Relaxed structures from a DFT study of Si on C's site near the interface of nitrided SiO2 on the polar faces of 4H-SiC

They can include metastable forms and reference structures, such as a clean host or a free molecule. Learned potentials proposed many of the starting structures, and made any amorphous part.

A periodic cell (C82H3N13O62Si123), relaxed in HSE06:
283
Lattice="11.0972 0 0 -0.4268 11.089 0 -0.4669 -0.38 26.8402" pbc="T T T"
C 8.001 0.711 0.55
C 2.043 2.069 0.729
C 3.302 7.295 0.689
C 0.219 7.952 0.677
C 10.144 2.946 0.812
C 6.347 6.524 0.751
N 5.022 1.386 0.938
C 1.23 5.066 0.875
N 8.388 8.796 0.897
N 5.42 9.574 0.879
N 10.559 10.978 0.91
N 7.11 3.617 0.985
N 4.209 4.293 0.986
N 9.263 5.831 1.017
N 2.466 10.258 0.955
Si 9.744 1.142 1.315
Si 5.04 7.862 1.289
Si 2.007 8.557 1.33
Si 10.061 9.295 1.299
Si 7.118 10.017 1.261
Si 1.593 0.332 1.369
Si 6.697 1.911 1.358
Si 3.775 2.598 1.372
Si 0.78 3.34 1.435
Si 8.79 4.144 1.44
Si 5.857 4.786 1.444
Si 2.961 5.524 1.433
Si 8.06 7.084 1.403
Si 4.155 10.767 1.372
Si -0.145 6.257 1.47
C 9.7 1.143 3.217
C 6.728 1.866 3.247
C 5.009 7.783 3.201
C 2.009 8.505 3.227
C 10.143 9.247 3.21
C 7.146 10.039 3.188
C 1.595 0.387 3.255
C 3.73 2.601 3.265
C 0.762 3.344 3.299
C 8.847 4.098 3.304
C 5.872 4.839 3.307
C 2.899 5.574 3.299
C -0.104 6.298 3.319
C 7.993 7.066 3.278
C 4.159 10.743 3.255
Si 8.856 10.495 3.843
Si 6.294 0.15 3.878
Si 3.304 0.879 3.891
Si 0.317 1.614 3.884
Si 8.424 2.363 3.889
Si 5.445 3.099 3.897
Si 2.471 3.84 3.912
Si 10.563 4.572 3.921
Si 7.573 5.339 3.92
Si 4.6 6.074 3.905
Si 1.607 6.796 3.905
Si 9.705 7.548 3.901
Si 6.715 8.308 3.857
Si 3.726 9.015 3.861
Si 0.739 9.747 3.869
C 8.856 10.49 5.748
C 6.296 0.149 5.776
C 3.31 0.885 5.782
C 0.319 1.619 5.773
C 8.431 2.363 5.779
C 5.454 3.105 5.782
C 2.467 3.847 5.793
C 10.566 4.583 5.798
C 7.576 5.337 5.798
C 4.599 6.075 5.79
C 1.605 6.802 5.793
C 9.706 7.549 5.786
C 6.713 8.294 5.765
C 3.729 9.015 5.768
C 0.746 9.746 5.766
Si 1.601 0.381 6.385
Si 9.709 1.122 6.382
Si 6.727 1.872 6.407
Si 3.75 2.613 6.397
Si 0.753 3.349 6.395
Si 8.851 4.097 6.397
Si 5.872 4.835 6.411
Si 2.895 5.576 6.405
Si -0.111 6.318 6.401
Si 7.997 7.062 6.407
Si 5.013 7.796 6.407
Si 2.026 8.524 6.408
Si 10.137 9.268 6.4
Si 7.149 10.011 6.395
Si 4.161 10.741 6.4
C 1.606 0.379 8.265
C 9.71 1.119 8.258
C 6.728 1.876 8.296
C 3.76 2.621 8.271
C 0.754 3.356 8.272
C 8.848 4.104 8.27
C 5.87 4.835 8.299
C 2.898 5.579 8.284
C -0.113 6.327 8.28
C 8.003 7.058 8.299
C 5.013 7.791 8.3
C 2.026 8.524 8.306
C 10.141 9.272 8.295
C 7.15 10.009 8.287
C 4.162 10.741 8.297
Si -0.099 -0.09 8.914
Si 8.009 0.643 8.921
Si 5.019 1.381 8.922
Si 2.058 2.104 8.853
Si 10.113 2.851 8.851
Si 7.153 3.607 8.924
Si 4.165 4.345 8.932
Si 1.183 5.114 8.875
Si 9.289 5.819 8.922
Si 6.296 6.559 8.928
Si 3.308 7.296 8.939
Si 0.317 8.038 8.94
Si 8.432 8.784 8.923
Si 5.445 9.51 8.928
Si 2.454 10.247 8.93
C 2.073 2.104 10.699
C 10.107 2.85 10.699
C 1.184 5.132 10.736
C -0.087 -0.081 10.81
C 8.013 0.648 10.817
C 5.014 1.382 10.818
C 7.161 3.612 10.819
C 4.167 4.355 10.839
C 9.296 5.817 10.825
C 6.301 6.557 10.821
C 8.437 8.791 10.811
C 5.441 9.498 10.826
C 2.45 10.24 10.843
C 3.299 7.293 10.855
C 0.311 8.038 10.864
Si 0.755 3.355 11.121
Si 1.619 0.436 11.43
Si 9.735 1.157 11.424
Si 6.724 1.887 11.427
Si 3.725 2.626 11.433
Si 8.891 4.076 11.428
Si 8.015 7.063 11.427
Si 7.148 10.013 11.438
Si 4.168 10.737 11.435
Si 5.886 4.838 11.463
Si 2.86 5.562 11.476
Si -0.1 6.294 11.484
Si 5.017 7.764 11.465
Si 2.014 8.518 11.454
Si 10.134 9.299 11.456
C 0.757 3.352 12.845
C 1.647 0.465 13.328
C 9.759 1.18 13.326
C 6.706 1.893 13.295
C 3.715 2.648 13.336
C 8.93 4.062 13.347
C 8.02 7.072 13.292
N 2.02 8.507 13.323
C 10.141 9.318 13.348
C 7.139 10.019 13.322
C 4.148 10.706 13.326
C 5.922 4.845 13.373
C 2.833 5.554 13.419
C -0.102 6.295 13.436
C 4.982 7.726 13.372
Si 6.28 0.165 13.929
Si 3.357 0.917 13.941
Si 0.402 1.844 13.865
Si 8.435 2.362 13.922
Si 2.231 3.76 13.863
Si -0.341 4.397 13.89
Si 7.679 5.34 13.905
Si 6.716 8.276 13.95
Si 3.725 8.979 13.916
Si 8.838 10.563 13.946
Si 5.445 3.142 13.975
Si 4.57 5.97 14.046
Si 9.688 7.614 13.989
Si 0.723 9.857 14.03
Si 1.57 6.764 14.106
C 0.778 3.304 15.158
H 6.695 8.27 15.428
O 7.934 5.424 15.52
O 3.578 8.801 15.509
O 3.673 0.99 15.557
O 8.406 2.18 15.559
O 8.547 10.726 15.575
N 6.315 0.412 15.666
N 5.393 3.108 15.733
O 4.538 5.655 15.678
N 9.457 7.769 15.696
N 1.586 6.908 15.848
Si 7.932 0.747 16.189
H 0.772 3.267 16.244
Si 5.072 1.469 16.257
Si 0.796 10.303 16.251
Si 8.978 6.282 16.413
Si 2.228 8.505 16.408
O 10.378 5.437 16.623
Si 4.984 4.476 16.731
Si 10.288 8.801 16.871
Si 0.583 6.295 17.163
O 6.06 5.162 17.737
O 7.92 0.834 17.768
O 3.873 3.866 17.793
O 8.222 6.659 17.755
O -0.049 7.648 17.789
O 4.901 1.487 17.868
O 2.802 8.158 17.884
O 9.411 9.424 18.134
Si 6.863 6.314 18.535
O 1.134 5.629 18.568
Si 3.933 2.512 18.705
O 5.99 7.667 18.704
O 0.247 0.417 18.816
O 2.473 1.836 18.856
Si 7.601 0.412 19.286
O 2.089 10.27 19.313
O 6.06 10.317 19.341
Si 2.544 8.722 19.369
Si 9.89 10.361 19.352
Si 1.714 0.572 19.489
Si 5.577 8.815 19.771
O 8.993 -0.054 19.921
O 7.416 5.783 19.949
Si 0.671 6.322 20.005
O 7.29 1.775 20.093
O 10.134 6.152 20.125
O 1.454 7.763 20.099
O 3.996 8.74 20.076
O 4.504 2.729 20.193
O -0.477 9.738 20.694
Si 8.786 5.49 20.76
O 8.874 3.863 20.881
O 1.455 0.758 21.092
O 6.294 8.431 21.158
Si 7.824 2.704 21.32
O 1.177 5.605 21.382
Si 5.049 2.591 21.705
O 6.449 3.394 21.851
Si 0.193 10.675 21.858
O 5.401 1.07 22.16
O 8.563 6.121 22.223
O 7.696 10.34 22.211
O 8.515 1.811 22.484
Si 6.646 9.175 22.53
O 3.916 3.102 22.72
O 10.553 0.203 22.775
O 1.222 9.917 22.853
Si 8.978 0.35 23.004
Si 1.277 5.763 22.982
O 5.352 9.82 23.24
O 2.328 6.902 23.438
Si 5.29 0.231 23.537
Si 7.729 6.569 23.508
O 7.304 8.11 23.503
O 1.807 4.366 23.565
O 6.412 5.649 23.689
O -0.105 6.123 23.73
O 3.736 0.185 23.9
Si 3.164 3.65 24.025
Si 2.036 10.344 24.188
O 8.648 0.041 24.578
O 4.581 7.286 24.644
O 6.156 0.867 24.773
O 4.197 4.653 24.759
Si 5.288 5.837 24.82
O 8.642 6.5 24.82
Si 2.989 7.499 24.775
O 2.561 9.028 24.938
O 2.648 2.525 25.067
Si 10.138 6.045 25.099
O 1.528 0.123 25.171
O -0.044 2.152 25.231
O 8.282 2.383 25.365
Si 7.614 0.88 25.512
O 10.016 4.467 25.483
Si 1.434 1.651 25.695
Si 9.75 2.913 25.835
O 2.563 6.694 26.128
O -0.284 7.143 26.126
O 6.093 5.868 26.213
H 0.805 4.689 26.627

A periodic cell (C83H3N13O62Si122), relaxed in r2SCAN:
283
Lattice="11.0972 0 0 -0.4268 11.089 0 -0.4669 -0.38 26.8402" pbc="T T T"
C 8 0.698 0.537
C 2.042 2.054 0.712
C 6.355 6.509 0.744
C 3.304 7.282 0.681
C 0.227 7.942 0.675
C 10.146 2.935 0.791
N 5.023 1.372 0.916
C 1.234 5.051 0.856
N 8.394 8.781 0.877
N 5.424 9.56 0.857
N 2.469 10.244 0.933
N 10.562 10.965 0.89
N 7.113 3.602 0.965
N 4.212 4.278 0.963
N 9.269 5.817 0.996
Si 7.122 10.002 1.244
Si 9.746 1.13 1.299
Si 6.698 1.897 1.346
Si 5.045 7.847 1.271
Si 2.013 8.545 1.321
Si 10.065 9.283 1.285
Si 1.595 0.318 1.354
Si 3.776 2.583 1.354
Si 0.781 3.327 1.42
Si 8.795 4.13 1.425
Si 5.861 4.771 1.428
Si 2.963 5.509 1.416
Si 8.067 7.07 1.39
Si 4.158 10.752 1.353
Si -0.139 6.243 1.456
C 1.599 0.371 3.243
C 9.704 1.127 3.205
C 6.731 1.85 3.236
C 5.015 7.766 3.188
C 2.014 8.49 3.219
C 10.147 9.232 3.2
C 7.151 10.023 3.176
C 4.164 10.726 3.241
C 3.734 2.584 3.25
C 0.765 3.328 3.286
C 8.852 4.083 3.292
C 5.877 4.821 3.294
C 2.904 5.557 3.284
C -0.098 6.281 3.307
C 8.001 7.05 3.267
Si 6.722 8.291 3.849
Si 8.86 10.48 3.837
Si 6.299 0.133 3.87
Si 3.309 0.862 3.882
Si 0.322 1.598 3.877
Si 8.428 2.347 3.881
Si 5.448 3.083 3.89
Si 2.475 3.822 3.903
Si 10.569 4.556 3.915
Si 7.578 5.323 3.913
Si 4.605 6.056 3.895
Si 1.613 6.779 3.897
Si 9.712 7.532 3.895
Si 3.732 8.999 3.854
Si 0.744 9.731 3.864
C 8.863 10.472 5.746
C 6.301 0.129 5.773
C 3.315 0.865 5.777
C 0.325 1.6 5.769
C 8.436 2.346 5.774
C 5.456 3.086 5.779
C 2.472 3.825 5.785
C 10.573 4.565 5.796
C 7.582 5.32 5.795
C 4.605 6.055 5.782
C 1.613 6.782 5.788
C 9.714 7.53 5.783
C 6.722 8.276 5.759
C 3.736 8.995 5.763
C 0.753 9.727 5.763
Si 1.607 0.361 6.388
Si 9.713 1.105 6.381
Si 6.731 1.853 6.405
Si 3.752 2.592 6.4
Si 0.76 3.329 6.398
Si 8.857 4.08 6.397
Si 5.876 4.816 6.41
Si 2.901 5.553 6.402
Si -0.101 6.3 6.405
Si 8.006 7.046 6.409
Si 5.023 7.776 6.404
Si 2.033 8.503 6.41
Si 10.145 9.249 6.402
Si 7.156 9.99 6.396
Si 4.166 10.72 6.401
C 1.612 0.355 8.27
C 9.713 1.102 8.26
C 6.731 1.856 8.296
C 3.758 2.594 8.279
C 0.762 3.333 8.279
C 8.854 4.087 8.271
C 5.875 4.813 8.3
C 2.907 5.55 8.28
C -0.102 6.309 8.287
C 8.015 7.043 8.306
C 5.027 7.768 8.295
C 2.037 8.498 8.31
C 10.152 9.253 8.301
C 7.159 9.987 8.294
C 4.166 10.716 8.3
Si -0.095 -0.107 8.915
Si 8.011 0.624 8.924
Si 5.022 1.357 8.926
Si 2.058 2.072 8.875
Si 10.119 2.835 8.855
Si 7.159 3.586 8.926
Si 4.171 4.317 8.938
Si 1.194 5.092 8.884
Si 9.299 5.803 8.928
Si 6.308 6.538 8.932
Si 3.325 7.264 8.937
Si 8.448 8.77 8.942
Si 5.452 9.486 8.934
Si 2.458 10.217 8.945
Si 0.329 8.023 8.96
C 2.062 2.059 10.736
C 10.11 2.839 10.705
C 1.195 5.109 10.747
C -0.097 -0.084 10.811
C 8.009 0.631 10.823
C 5.013 1.353 10.822
C 7.167 3.59 10.823
C 9.309 5.804 10.831
C 6.324 6.532 10.827
C 3.328 7.248 10.832
C 8.461 8.785 10.848
C 5.448 9.474 10.835
C 4.174 4.311 10.851
C 0.327 8.031 10.894
C 2.448 10.202 10.864
Si 0.756 3.335 11.144
Si 9.723 1.154 11.428
Si 6.717 1.867 11.434
Si 8.895 4.068 11.431
Si 8.035 7.051 11.441
Si 4.162 10.712 11.444
Si 1.597 0.374 11.467
Si 3.719 2.58 11.451
Si 5.893 4.811 11.469
Si 2.879 5.529 11.486
Si -0.088 6.286 11.495
Si 5.035 7.73 11.469
Si 2.053 8.46 11.503
Si 10.166 9.32 11.499
Si 7.149 9.998 11.454
C 0.748 3.348 12.868
C 9.716 1.21 13.331
C 6.685 1.875 13.305
C 8.93 4.07 13.35
C 8.07 7.088 13.307
N 2.203 8.296 13.261
C 7.127 10.013 13.344
C 4.123 10.671 13.332
C 1.498 0.342 13.425
C 3.671 2.559 13.359
C 5.927 4.814 13.383
C 2.856 5.484 13.442
C -0.07 6.308 13.45
C 5.039 7.692 13.379
C 10.229 9.477 13.443
Si 6.247 0.147 13.944
Si 0.347 1.857 13.885
Si 8.402 2.383 13.928
Si 2.232 3.72 13.888
Si -0.34 4.41 13.905
Si 7.69 5.339 13.91
Si 3.735 8.914 13.871
Si 3.288 0.82 13.991
Si 5.417 3.105 13.983
Si 4.587 5.948 14.049
Si 9.751 7.662 14.009
Si 6.74 8.26 13.967
Si 8.8 10.612 13.966
Si 1.637 6.783 14.051
C 0.333 10.23 14.086
C 0.758 3.288 15.194
H 6.713 8.252 15.447
O 7.928 5.379 15.537
O 3.637 8.846 15.493
O 3.615 0.934 15.611
O 8.364 2.208 15.569
O 8.514 10.756 15.602
N 6.278 0.407 15.687
N 5.346 3.087 15.746
O 4.563 5.671 15.696
N 9.399 7.746 15.702
N 1.607 6.979 15.824
Si 0.602 10.137 15.892
Si 7.888 0.776 16.206
Si 5.024 1.447 16.281
H 0.742 3.258 16.282
Si 2.28 8.548 16.327
Si 8.973 6.245 16.412
O 10.414 5.477 16.631
Si 4.983 4.474 16.738
Si 10.152 8.792 16.867
Si 0.606 6.374 17.148
O 7.887 0.879 17.785
O 3.861 3.892 17.807
O 6.072 5.143 17.752
O 8.251 6.625 17.775
O -0.031 7.743 17.764
O 4.865 1.485 17.897
O 2.744 8.322 17.85
O 9.314 9.431 18.137
Si 6.873 6.304 18.541
O 1.162 5.715 18.554
O 0.299 0.329 18.692
Si 3.913 2.539 18.718
O 6.018 7.677 18.686
O 2.432 1.895 18.855
Si 7.614 0.454 19.311
Si 9.885 10.37 19.323
Si 2.552 8.791 19.377
O 6.11 10.323 19.378
O 2.156 10.354 19.382
Si 1.698 0.611 19.476
Si 5.607 8.813 19.769
O 9.051 0.056 19.912
O 7.413 5.796 19.968
Si 0.684 6.373 20.002
O 4.019 8.735 20.046
O 7.283 1.814 20.114
O 10.143 6.193 20.113
O 1.462 7.822 20.096
O 4.496 2.751 20.203
O -0.489 9.733 20.659
Si 8.797 5.528 20.768
O 8.887 3.899 20.911
O 1.338 0.816 21.056
O 6.294 8.4 21.166
Si 7.83 2.74 21.342
O 1.194 5.634 21.365
Si 5.055 2.605 21.711
Si 0.161 10.679 21.835
O 6.449 3.424 21.875
O 5.419 1.078 22.143
O 8.58 6.185 22.221
O 7.645 10.375 22.162
O 8.527 1.832 22.494
Si 6.629 9.185 22.524
O 3.913 3.093 22.728
O 10.523 0.154 22.783
O 1.236 9.938 22.795
Si 8.949 0.348 22.991
Si 1.284 5.777 22.971
O 5.322 9.818 23.227
O 2.346 6.91 23.419
Si 5.279 0.241 23.521
Si 7.733 6.608 23.509
O 7.318 8.157 23.52
O 1.802 4.372 23.556
O 6.41 5.686 23.659
O -0.105 6.137 23.707
O 3.719 0.216 23.864
Si 3.16 3.657 24.027
Si 2.032 10.355 24.151
O 8.612 0.016 24.559
O 4.198 4.667 24.747
O 4.591 7.305 24.661
O 6.136 0.873 24.767
Si 5.296 5.848 24.809
O 8.641 6.509 24.822
Si 2.994 7.511 24.765
O 2.566 9.044 24.904
O 1.514 0.119 25.137
O 2.643 2.531 25.067
Si 10.141 6.043 25.082
O -0.051 2.14 25.204
O 8.275 2.372 25.345
O 10.013 4.459 25.447
Si 7.599 0.871 25.504
Si 1.426 1.643 25.681
Si 9.745 2.906 25.814
O 2.544 6.692 26.104
O -0.268 7.138 26.104
O 6.124 5.851 26.192
H 0.811 4.675 26.606
